First-principles data

rhombohedral ordered InAs₀.₂Sb₀.₈ (space group R3̄m), 4 GPa | r²SCAN | change in volume: -5.796 %
trigonal AlB₂N₂P (space group P3m1), 4 GPa | HSE | change in volume: -1.746 %
tetragonal SrTe₃ (space group P4̄2₁m), 0.5 GPa | HSE | change in volume: -1.576 %
rhombohedral Ca₄Ag₃Ge (space group R3̄m), 4.5 GPa | r²SCAN | change in volume: -8.229 %